Q: What does DFT-HSE06 give for a neutral In-on-Ga antisite defect (next to 4 N) in In3Ga3N4As2 in Cm (36-atom cell, chemical potentials of the pure elements) (remark: doubtful: it includes the strain energy of another functional's geometry)?
A: The formation enthalpy is -0.2 eV.

Q: What does DFT (LDA) give for MnSe in I-4m2?
A: The max. atomic spin moment ms is 4.531 μB.

Q: What does BEEF-vdW give for Nb substituting for Pd in B2 PdCu in Pm-3m (1 in 16) (remark: doubtful: it includes the strain energy of another functional's geometry)?
A: The substitution energy is 0.1 eV.

Task: estimate the DFT-r2SCAN result for S at the As position (site 3 of 4) in In2GaAs2Sb in Pmm2 (1 out of 8).
Answer: a-axis lattice constant 4.323 angstrom, b-axis length 4.348 angstrom, lattice parameter c 18.37 angstrom, mean distance between the dopant and its 4 nearest neighbours 2.663 angstrom and per-atom volume change ΔV/V0 0.533 %